First-principles data

formula; symmetry; system; theory; result
MgFe4O5; C2/m; double counting: following, bands: pbesol, kelvin: 600; PBEsol+DMFT at 600 K; proportion of states on the magnetic ions at the poorer edge of the DMFT band gap, defined as 0 if the gap is absent or set by a broad band 0.00 %
KCrSe2; R-3m; -; r²SCAN+rVV10; atomic volume 23.1 Å^3/atom
CuInO3; No. 62; -; r²SCAN+U; formation enthalpy -1.19 eV per atom
AgZnAlO3; No. 4; -; r2SCAN meta-GGA; formation enthalpy -1.92 eV per atom
CaLaTiNbO6; No. 9; double counting: fixed, bands: pbesol, kelvin: 600; PBEsol+DMFT at 600 K with a fixed double counting; proportion of states on the magnetic ions at the poorer edge of the DMFT band gap, defined as 0 if the gap is absent or set by a broad band 0.00 %
Sr4HfV3O12; No. 229; double counting: following, bands: r2scan, kelvin: 600; r²SCAN+DMFT at 600 K, paramagnetic; "energy gap from paramagnetic DMFT 0.0 eV; maximum persistent local magnetic moment along one axis in the paramagnetic state (DMFT) 0.68 μ_B; largest equal-time local moment ⟨m_z²⟩^(1/2) from dynamical mean-field theory (DMFT) 1.56 μ_B"
Sn2GeAs4; No. 2; -; r²SCAN+rVV10; atomic volume 26.6 Å^3/atom
Cu2ZnGeTe3S; No. 8; -; r²SCAN+rVV10; atomic volume 24.4 Å^3/atom